DFT results

Q: What does SCAN give for OsTlO₃ [R3̄] (remark: doubtful: it includes the strain energy of another functional's geometry)?
A: The formation energy is -0.9 eV per atom.

Q: What does LDA give for Mg2La3Ag [P4/mmm] (remark: doubtful: it includes the strain energy of another functional's geometry)?
A: The formation energy is -0.1 eV per atom.

Q: What does SevenNet-0 (machine-learned potential) give for Ta4Al2CN [P-3m1]?
A: The formation energy is -0.6 eV per atom.

Q: What does rev-vdW-DF2 give for BiIn₂SbTe₆ [Pm]?
A: The formation energy is -0.2 eV per atom.

Task: estimate the MACE-MPA-0 (machine-learned potential) result for InGa₃N₃As [Cm].
Answer: formation energy -0.1 eV per atom

Q: What does HSE give for Hf₂TaSi₂ [P4/mbm] (remark: doubtful: it includes the strain energy of another functional's geometry)?
A: The formation energy is -0.9 eV per atom.

Q: What does HSE give for B2 LaAg (remark: doubtful: it includes the strain energy of another functional's geometry)?
A: The formation energy is -0.3 eV per atom.

Q: What does r²SCAN give for Ti₃WAl₂C₂ [P3m1]?
A: The formation energy is -0.7 eV per atom.

Q: What does r2SCAN+D3(BJ) give for TiBi [P4/nmm]?
A: The formation energy is -0.2 eV per atom.

Task: estimate the r²SCAN result for NdRu₂Ge₂ [I4/mmm].
Answer: formation energy -0.7 eV per atom

Q: What does HSE give for CaYSeS [R3m] (remark: doubtful: it includes the strain energy of another functional's geometry)?
A: The formation energy is -2.1 eV per atom.

Task: estimate the r²SCAN result for ordered Ba₀.₅Ca₁.₅PdO₃ [C2].
Answer: formation energy -2.3 eV per atom

Q: What does PET-MAD-S 1.6 (machine-learned potential) give for Ba3Ge4 [Immm]?
A: The formation energy is -0.7 eV per atom.

Q: What does GGA-PBEsol give for MgPtPdGe [F4̄3m]?
A: The formation energy is -0.6 eV per atom.

Q: What does revTPSS give for K₂CdSiTe₄ [I4̄2m] (remark: doubtful: it includes the strain energy of another functional's geometry)?
A: The formation energy is -0.6 eV per atom.

Task: estimate the MACE-MPA-0 (machine-learned potential) result for Zr2ZnAl [Amm2].
Answer: formation energy -0.4 eV per atom

Task: estimate the SCAN result for Rb₃NbSe₃Te [Cmc2₁] (remark: doubtful: it includes the strain energy of another functional's geometry).
Answer: formation energy -1.2 eV per atom

Task: estimate the MS2 result for TeSe₂O₆ [P2₁/c] (remark: doubtful: it includes the strain energy of another functional's geometry).
Answer: formation energy -0.8 eV per atom

Task: estimate the MACE-MPA-0 (machine-learned potential) result for ordered Al₀.₅Ga₀.₅SiO₃ [P31m].
Answer: formation energy -2.6 eV per atom

Task: estimate the GGA-PBEsol result for Ga5AlAs4Sb2 [Pmm2].
Answer: formation energy -0.2 eV per atom

Task: estimate the r2SCAN+SOC result for NbPtGe [P2₁/m] (remark: doubtful: it includes the strain energy of another functional's geometry).
Answer: formation energy -0.5 eV per atom

Q: What does MACE-MPA-0 (machine-learned potential) give for Co₃Ni₂ [R3̄m]?
A: The formation energy is 0.0 eV per atom.

Task: estimate the r2SCAN+rVV10 result for ZnCdMnNbO₆ [P1].
Answer: formation energy -2.1 eV per atom

Task: estimate the HSE result for Sr6NiPt [P312].
Answer: formation energy -0.3 eV per atom

Q: What does vdW-DF-C09 give for Ca₅AuZn₄ [P4/mmm]?
A: The formation energy is -0.3 eV per atom.

Task: estimate the GGA-PBEsol result for Ta₂Cr₂MoFe [C2/m].
Answer: formation energy -0.1 eV per atom

Q: What does LDA give for Ni₂AlSi₂Ge [P2₁] (remark: doubtful: it includes the strain energy of another functional's geometry)?
A: The formation energy is -0.5 eV per atom.

Task: estimate the PET-OMat-S (machine-learned potential) result for Pt₈Cu [I4/mmm].
Answer: formation energy 0.0 eV per atom

Measurements on CrSi (P213) find a formation enthalpy of -53.3 kJ/mol (298 K, Knudsen effusion mass spectrometry).
Q: What does PET-OMat-S (machine-learned potential) give for CrSi [P4/nmm]?
A: The formation energy is -0.3 eV per atom.

When InAsO4 (phase not stated) is measured, the formation enthalpy is -233.8 kcal/mol (298 K).
Q: What does r²SCAN give for InAsO4 [I41/amd]?
A: The formation energy is -1.6 eV per atom.

Task: estimate the PET-OMAD-S (machine-learned potential) result for In₅CP₃N [Cm].
Answer: formation energy 0.4 eV per atom

Task: estimate the rev-vdW-DF2 result for Rh4PdAl5 [P4/mmm] (remark: doubtful: it includes the strain energy of another functional's geometry).
Answer: formation energy -1.0 eV per atom